r²SCAN run on HfAl3 (space group C2/m), neutral Al vacancy (site 1 of 3), 32-atom cell finished: N(E) within ~0.4 eV of EF = 0.256 states/eV per atom
PBE+D3(BJ) run on CuAl₄ (space group Immm, #71) finished: N(E) within ~0.4 eV of EF = 0.402 states/eV per atom